DFT results

| Compound | Space group | System | Theory | Distance between Ba and its nearest neighbor O in the +3 charge state [Å] | off-center displacement of Ba (charge state +3) [Å] | Distance between Ba and its nearest neighbor O in the +1 charge state [Å] | off-center displacement of Ba (charge state +1) [Å] | Distance between Ba and its nearest neighbor O in the 0 charge state [Å] | off-center displacement of Ba (charge state 0) [Å] |
|---|---|---|---|---|---|---|---|---|---|
| ZrSiO4 | I41/amd | Ba on Si's site | DFT (r2SCAN) | 2.38 | 0.89 | 2.25 | 0.83 | 2.28 | 0.88 |